First-principles data

O-vacancy defect near the SiO2/Si0.25Ge0.75(001) interface, Si0.25Ge0.75 strain-free, 1.5 Å into the amorphous SiO2 from interface 1, at a site bonded to 2 Si; TASK (remark: one site in one model; shallow levels aren't counted); stable charge from the valence band maximum to the conduction band minimum of Si0.25Ge0.75: 0.00 e